MnRb2Se2 (Ibam, No. 72), +1.8% shear strain between [010] and [100] / GGA-PBE / largest spin moment on one atom: 4.136 μB / energy relative to the unstrained cell: 0.261 meV/atom / shear stress: 0.128 GPa
ordered K0.5Rb1.5NiO2 (Amm2, No. 38) / LDA+U / largest spin moment on one atom: 1.316 μB
ferrous chloride (C2/m, No. 12) / PBE+D2 (remark: not the ground state) / largest spin moment on one atom: 3.433 μB; vs measured: FeCl2 (hexagonal, R-3m): ordered moment = 4.4 μB (for Fe, neutron diffraction)
C3CrNbTa (Amm2, No. 38), spins ferromagnetic / GGA-PBEsol / largest spin moment on one atom: 1.941 μB